orthorhombic CuHS (Pmn21) / r²SCAN+D4 / magnetization M 0.00 μB/atom
NaZnNi3O5 (P-1) / DFT-r2SCAN / largest atom-resolved magnetic moment 1.60 Bohr magnetons / magnetization 0.00 T / ferromagnetic stabilization energy relative to the lowest competing magnetic order -54 meV per magnetic atom
rhombohedral CaThSbAs (R3m) / DFT-HSE06 / theoretical VBM–CBM gap 0.32 eV
rhombohedral AuGeAs (R3m) / optB86b-vdW / atomic volume 24.4 Å³/atom
orthorhombic LiMgPd (Pnma), wavelength: 633, thickness: 10 / DFT-PBE / chroma √(a*² + b*²) 10 / total solar absorptance of a smooth, flat surface 24 % / luminous transmittance in daylight (10 nm film) 46 % / width of the energy window where the principal components of Re ε differ in sign 0.00 eV / ΔR between polarizations at 633 nm 6 points
Sr3ThN3H (Pm-3m) / DFT-HSE06 / magnetization M 0.00 μB/atom
beta-PbF2 / r²SCAN+rVV10 / calculated density 7.96 g/cm3 / energy relative to competing phases 13 meV per atom / E_coh per atom 4.20 eV/atom [measured: density = 7.79 g/cm³ (fluorite, single crystal, 300 K, X-ray density); PbF2 (phase not stated): cohesive energy = 244.2 kcal/mol, or 3.53 eV per atom]
tetragonal BaCu2O4 (I41/a) / DFT-r2SCAN / enthalpy of formation -1.40 eV/atom